First-principles data

We ran HSEsol on germanium on the silicon site in a sheet of SiP (site fraction 1/32) and found that its theoretical widest gap near the Fermi level is 2.114 eV and its theoretical gap between filled and empty levels is 2.114 eV.
When a neutral native bromine interstitial in ReCl2Br2 in No. 71 (cell size N_atoms = 30) is calculated with r2SCAN+rVV10, the theoretical widest gap near the Fermi level is 0.493 eV and the theoretical gap between filled and empty levels is 0.493 eV.
In experiments on undoped Sc2S3 (Fddd), the band gap is 2.8 eV. When gallium on the scandium site (site 2 of 2) in Sc2S3 in No. 70 (site fraction 1/16) is calculated with HSE06 hybrid DFT, the theoretical widest gap near the Fermi level is 1.813 eV and the theoretical gap between filled and empty levels is 1.813 eV.
We ran mTASK on selenium on the magnesium site in MgCN2 in No. 166 (doped with 25% selenium) and found that its theoretical widest gap near the Fermi level is 2.019 eV and its theoretical gap between filled and empty levels is 2.019 eV.
We ran revM11 on Zn7S6Se in No. 8 and found that its theoretical widest gap near the Fermi level is 7.980 eV and its theoretical gap between filled and empty levels is 7.980 eV.
When a neutral Pd vacancy in a sheet of PdSeO3 (40-atom cell) is calculated with r2SCAN meta-GGA, the theoretical widest gap near the Fermi level is 0.983 eV and the theoretical gap between filled and empty levels is 0.059 eV.
When MgGa2Se2Te2 in No. 5 is calculated with DD-r2SCANH, the theoretical widest gap near the Fermi level is 2.640 eV and the theoretical gap between filled and empty levels is 2.640 eV.
We ran rVV10 on a neutral S-on-Se antisite (site 6 of 6) in W2Mo3S4Se6 in Cm (30-atom cell) and found that its theoretical widest gap near the Fermi level is 0.864 eV and its theoretical gap between filled and empty levels is 0.864 eV.